First-principles data

Q: What does DFT (r2SCAN) give for a neutral zinc-on-silver antisite defect (14-fold site) in intermetallic ScAg8Zn4 in C2/m (supercell of 26 atoms)?
A: The density of electronic states g(E) within roughly 0.4 eV on either side of the Fermi level is 0.413 states/eV per atom.

Q: What does DFT (r2SCAN) give for a tin-on-hafnium substitution in hafnium telluride HfTe3 in P2_1/m (doped with 25% tin)?
A: The density of electronic states g(E) within roughly 0.4 eV on either side of the Fermi level is 0.440 states/eV per atom.

Task: estimate the DFT (r2SCAN) result for intermetallic Mg2YIn3 in C2/m.
Answer: density of electronic states g(E) within roughly 0.4 eV on either side of the Fermi level 0.376 states/eV per atom

Q: What does SCAN give for a neutral oxygen interstitial in titanium copper oxide Ti3Cu2O in P4_132 (supercell of 24 atoms)?
A: The density of electronic states g(E) within roughly 0.4 eV on either side of the Fermi level is 0.795 states/eV per atom.

Q: What does BLYP give for Pd2Cu7AlSn2 in Imm2?
A: The density of electronic states g(E) within roughly 0.4 eV on either side of the Fermi level is 0.323 states/eV per atom.

Q: What does DFT-PBEsol give for intermetallic Ni13Al3 in Amm2?
A: The density of electronic states g(E) within roughly 0.4 eV on either side of the Fermi level is 1.441 states/eV per atom, the spin polarization near the Fermi level is -12.43 % and the maximum local spin moment is 0.162 μ_B.

Q: What does DFT (LDA) give for the magnesium vanadium oxide Mg2VO4 in Fd-3m?
A: The density of electronic states g(E) within roughly 0.4 eV on either side of the Fermi level is 0.378 states/eV per atom, the spin polarization near the Fermi level is 97.54 % and the maximum local spin moment is 0.921 μ_B.

Q: What does r²SCAN+SOC give for intermetallic Ag8Al in I4/mmm?
A: The density of electronic states g(E) within roughly 0.4 eV on either side of the Fermi level is 0.266 states/eV per atom.

Task: estimate the hybrid DFT (HSE06) result for intermetallic Sr6Ag6Zn15Ga in P1.
Answer: density of electronic states g(E) within roughly 0.4 eV on either side of the Fermi level 0.383 states/eV per atom

Task: estimate the r²SCAN+SOC result for a neutral missing lanthanum atom in intermetallic BaLaBi in I4/mmm (supercell of 30 atoms).
Answer: density of electronic states g(E) within roughly 0.4 eV on either side of the Fermi level 0.978 states/eV per atom

Task: estimate the SCAN+rVV10 result for a neutral ruthenium-on-platinum antisite defect in intermetallic RuPt4Cu2Al in P4/mmm (supercell of 32 atoms).
Answer: density of electronic states g(E) within roughly 0.4 eV on either side of the Fermi level 0.813 states/eV per atom

Q: What does DFT (LDA) give for a thallium-on-indium substitution (site 1 of 4) in indium gallium aluminum antimonide In4GaAlSb6 in C2 (1/12 substitution) (remark: doubtful: the cells may differ in a second way, such as a distortion that only some of them made, so their differences needn't come from the stated change)?
A: The density of electronic states g(E) within roughly 0.4 eV on either side of the Fermi level is 0.413 states/eV per atom.

Task: estimate the optPBE-vdW result for the titanium cobalt germanide Ti4Co7Ge6 in Im-3m.
Answer: density of electronic states g(E) within roughly 0.4 eV on either side of the Fermi level 0.785 states/eV per atom

Q: What does optPBE-vdW give for the manganese boride MnB2 in P6/mmm (remark: not the ground state)?
A: The density of electronic states g(E) within roughly 0.4 eV on either side of the Fermi level is 0.369 states/eV per atom, the spin polarization near the Fermi level is -4.15 % and the maximum local spin moment is 1.726 μ_B.
Experimentally, it has an ordered moment of 2.6 μB (for Mn, 77 K).

Task: estimate the DFT-PBEsol result for a neutral missing lanthanum atom in lanthanum scandium nickel phosphide LaScNiP2 in P6_3mc (supercell of 30 atoms).
Answer: density of electronic states g(E) within roughly 0.4 eV on either side of the Fermi level 0.425 states/eV per atom

Q: What does DFT (r2SCAN) give for a neutral molybdenum interstitial in hafnium molybdenum nitride HfMoN2 in P-6m2 (supercell of 32 atoms)?
A: The density of electronic states g(E) within roughly 0.4 eV on either side of the Fermi level is 0.421 states/eV per atom.

Task: estimate the DFT-PBEsol result for a cadmium-on-magnesium substitution in intermetallic Mg2MoPd9 in P4/mmm (1/8 substitution).
Answer: density of electronic states g(E) within roughly 0.4 eV on either side of the Fermi level 0.783 states/eV per atom

Q: What does rev-vdW-DF2 give for intermetallic La3RhAl3Sn2 in P31m?
A: The density of electronic states g(E) within roughly 0.4 eV on either side of the Fermi level is 0.468 states/eV per atom.

Task: estimate the DFT-PBEsol result for intermetallic Ca6Ag5PdAl9 in Cm (short dopant–dopant distance).
Answer: density of electronic states g(E) within roughly 0.4 eV on either side of the Fermi level 0.473 states/eV per atom

Task: estimate the DFT-PBEsol result for an indium-on-iron substitution in full-Heusler Fe2MnSi (doped with 12.5% indium).
Answer: density of electronic states g(E) within roughly 0.4 eV on either side of the Fermi level 0.836 states/eV per atom, spin polarization near the Fermi level 64.42 %, total magnetization of the cell 14.46 μ_B and maximum local spin moment 2.517 μ_B

Task: estimate the r²SCAN+SOC result for a cadmium-on-yttrium substitution in yttrium bismuth oxide Y2BiO2 in I4/mmm (doped with 10% cadmium).
Answer: density of electronic states g(E) within roughly 0.4 eV on either side of the Fermi level 0.152 states/eV per atom

Q: What does DFT (LDA) give for an arsenic-on-carbon substitution (site 6 of 6) in C3GeSi3Sn in P1 (1/12 substitution)?
A: The density of electronic states g(E) within roughly 0.4 eV on either side of the Fermi level is 0.143 states/eV per atom.

Task: estimate the DFT (r2SCAN) result for intermetallic Pd8Al7Ga in Fd-3m (two solute atoms far from each other).
Answer: density of electronic states g(E) within roughly 0.4 eV on either side of the Fermi level 0.321 states/eV per atom and energy change ΔE on forming the pair from isolated defects 0.018 eV

Q: What does DFT (r2SCAN) give for a neutral missing silicon atom (next to 3 Ge, 2 Si and 5 W) in Ge2MoSi6W3 in C2/m (supercell of 36 atoms)?
A: The density of electronic states g(E) within roughly 0.4 eV on either side of the Fermi level is 0.291 states/eV per atom.